Computed values

Within DFT-r2SCAN, orthorhombic cesium lithium fluoride CsLiF2 [#62] is found to have a density of 4.13 g/cm³, an energy above competing phases of 36 meV/atom and a cohesive energy of 3.99 eV/atom.

Within r2SCAN+rVV10, ThI2Cl2 [I41md] is found to have a net moment of 0.0 μB per atom.